Calculated properties

Within r2SCAN meta-GGA, a Si vacancy near the interface of HfO2/SiO2 on Si0.5Ge0.5(001) pseudomorphically strained to Si (7.4 Å into the Si0.5Ge0.5 from interface 1, the upper (001) face of Si0.5Ge0.5 against SiO2, site bonded to 4 Si) (remark: one site in one model; one charge is only metastable; a nearby site is lower; a lower state of another sort isn't counted; not converged with the cell's size; the same calculation in HSE06 missed its lab check) is found to have a defect transition level (0/-1) above E_V of Si0.5Ge0.5 of -0.06 eV.
A surface Ta atom (bonded to 5 N, and to O of the adsorbate; 0.4 Å below the adsorbate-free surface's top heavy atom) beside reacted SiMe3(OMe) (split into C3H9Si (on N) and CH3O (on Ta)) on bare cubic TaN(100), distorted (coverage 0.65 per nm²) was studied in PBEsol ΔSCF on r2SCAN+rVV10 geometries (remark: its lab check passed, but had no case like this; the thin slab distorts; the surface is metastable, as it has a lower form; the slab is probably too thin, so it may be 0.4 eV off; other products may be lower), where its Ta 4f7/2 BE shift from the substrate signal equals 0.11 eV.
HF2⁻-mediated Ga–N bond scission in the GaN model cluster Ga(NH2)2(NH3)-NHGa(NH2)2(NH3) in water (microsolvated by 3 extra waters, 1 mol/L etchant, metal binds the entering ligand first) was studied in r2SCAN-D4/SMD//B3LYP-D4 (remark: this method missed its lab check; includes the metal's uptake of water; the metal may hold too few waters; forms with a further bridge, which can be much lower, were left out), where its free energy of the pre-reaction complex with respect to the isolated reactants at 25 °C equals -128.9 kJ/mol, its G(TS1) − G(separated reactants) for Ga–F formation at 25 °C equals -92.1 kJ/mol, its Gibbs free energy of the intermediate (bond intact, new non-water ligand on the metal) relative to the separated reactants at 25 °C equals -113.7 kJ/mol, its Gibbs energy at 25 °C of the second transition state, where the gallium–nitrogen bond breaks, referenced to infinitely separated reactants equals -75.9 kJ/mol and its Gibbs free energy change from the separated reactants to the product complex at 25 °C equals -119.9 kJ/mol.
adsorbed NO on Al/Ru-terminated RuAl(110) was studied in rev-vdW-DF2, where its shortest N-Ru distance (adsorbate N, surface Ru) equals 1.77 angstrom and its d(N–O) in the adsorbate equals 1.17 angstrom.
the bond-breaking step SiH2CH3* → CH3* + SiH2* on C54-TiSi2(131) (a < b < c) terminated in Si/Ti was studied in optB88-vdW//rev-vdW-DF2 (remark: not checked against measurements), where its ΔE_r (each adsorbed species calculated separately) equals 0.14 eV.
Fluorine in an interstitial position (F(i)) in ZrC (Fm-3m, no. 225) (preferred site, F from HF with H2 evolution) was studied in RPBE on rescaled r2SCAN geometries (remark: not checked against measurements), where its dissolution energy neglecting zero-point vibrations equals 2.32 eV and its solution energy including r2SCAN zero-point energy equals 2.26 eV.
Within DD-PBE0 on HSE06 geometries, Pt on Si's site in 3C-SiC (F-43m) (3C polytype, charge -1, spin 3/2, about Td symmetry, nucleus: Si with 4 C at 1.87 to 1.89 Å, 6.17 Å from the atom with the most spin, mean of 12 alike) (remark: the isotropic part lacks core polarization) is found to have a ²⁹Si isotropic hf coupling (A_xx + A_yy + A_zz)/3 of -0.57 MHz and a ²⁹Si anisotropic HFCC A_aniso (A∥ = A_iso + 2A_aniso) of -0.27 MHz.
Within HSE06 on r2SCAN geometries, InSb (F-43m) with P on 3.12% of the Sb sites (4.5×10²⁰ cm⁻³) (periodic array of neutral dopants, at the undoped r2SCAN+rVV10 lattice, no spin-orbit coupling) (remark: this method missed its lab check) is found to have a computed change in E_g with doping (host-like valence edge to host-like conduction edge) of -0.070 eV.